Computed values

GaInNSb (P2₁/m) by GGA-PBEsol => average of the 5 shortest interatomic distances from the N site 2.250 Å